First-principles data

* gaseous Pt(CO)2(PF3), name: dicarbonyl(trifluorophosphine)platinum: ωB97M-V//ωB97X-D3(BJ) energy of the relaxed cation relative to the cation at the neutral geometry -1.04 eV, ΔE for anion relaxation from the neutral equilibrium structure -0.23 eV
* (110) 180° domain wall in orthorhombic Pca21 Hf0.5Zr0.5O2, with the tetragonal pattern kept and the polar layers in register, cations ordered in planes that alternate along b: r²SCAN+rVV10 (remark: not checked against measurements) calculated band gap E_g (of a single domain, on the supercell's k-mesh) 4.56 eV, calculated band gap E_g (with the walls, on the supercell's k-mesh) 4.53 eV, VBM energy measured from the VBM of a single domain 0.04 eV, ΔE_CBM (vs. single domain) 0.00 eV
* amorphous InGaZnO4 with a surface OH density of 6.9 nm⁻², Hf atom (bonded to 3 N and 5 C, and to O of the surface) of intact adsorbed HfCp(NMe2)3, coverage 0.86 per nm²: r²SCAN on r²SCAN+rVV10 geometries (remark: one small patch, and a learned potential made the glass; the surface is metastable, as it has a lower form) initial-state Bader charge of Hf (no core hole) 2.38 e, Bader charge on Hf in the core-hole state, including the charge of the hole 2.34 e, number of electrons gained by the adsorbate on core-hole formation from Bader analysis, which overestimates the charge transfer 0.19
* gas-phase ion-pair formation e⁻ + Zr(NEt2) → Zr⁻ + NEt2⁺ (rearranged) + e⁻: PBE0-D3(BJ)//ωB97X-D3(BJ) (remark: not checked against measurements; a ground state's spin is unsure; an atom's spin-orbit lowering may be too small) 0 K thermochemical threshold energy 8.02 eV
* bare Cu(111) surface, reaction Ru(EtCp)2 → Ru(EtCp)* + EtCp* (Ru(EtCp)2 = bis(ethylcyclopentadienyl)ruthenium) at a full inhibitor layer of benzotriazole (bound by benzotriazole → C6H4N3* + ½ H2; 4.7 per nm²), 1.48 nm² cell, gas at 10 Pa: transition-state theory on rev-vdW-DF2//r²SCAN+rVV10 (remark: not checked against measurements; a surface atom is drawn up, over an unknown barrier; from a constrained structure, not a true saddle; with estimated vibrations) activation energy for reaction out of the adsorbed state from the Arrhenius equation at 250 °C 4.21 eV, log10 of the rate constant from the adsorbed state in s⁻¹ at 250 °C -26.7, base-10 logarithm of the reactive sticking coefficient, 250 °C -40.9
* formation of WO(SiH3)(OH)Cl2 from WO2Cl2 and SiH4 via gas-phase addition: ωB97X-D3(BJ) interatomic distance of the former H–Si bond in the product 4.52 Å, H–Si Mayer bond order in the product (broken bond) 0.00, W–Si internuclear separation for the product's new bond 2.57 Å, product Mayer bond order for the newly created W–Si bond 0.94, H–O internuclear separation for the product's new bond 0.97 Å, product Mayer bond order for the newly created H–O bond 0.92
* reaction MoCp(CO)(NO)* → MoCp(NO)* + CO* on Mo(111): rev-vdW-DF2 (remark: a reactant or product has no intact minimum; further bonds break past the saddle) transition-state Mo–C bond length for the bond being broken 2.60 Å, abs(ν_imag) at the TS, rigid slab 95 1/cm, q_Bader(ads) at the TS -2.86 e, change in forward activation energy on including zero-point energy -0.16 eV
* cuprite (cuprous oxide), Ge replacing Cu, with the pure elements as reservoirs: hybrid DFT (HSE06) (remark: not checked against measurements) defect formation energy with E_F halfway between the VBM and CBM 1.43 eV, preferred defect charge q with the electron chemical potential at mid-gap 1 e, defect formation energy of the +1 charge state for E_F at the valence band edge 0.41 eV, defect formation energy of the -1 charge state for E_F at the valence band edge 3.22 eV